First-principles data

diamond cubic Si (space group Fd-3m), interstitial Fe, charge +1, spin 3/2, about C3v symmetry, nucleus: Si with 4 Si at 2.35 to 2.36 Å, 4.56 Å from the atom with the most spin, mean of 3 alike / PBEsol on HSE06 geometries (remark: the isotropic part lacks core polarization) / ²⁹Si isotropic hf coupling (A_xx + A_yy + A_zz)/3: -2.85 MHz / anisotropic ²⁹Si hyperfine constant b (A∥ = a + 2b): -0.61 MHz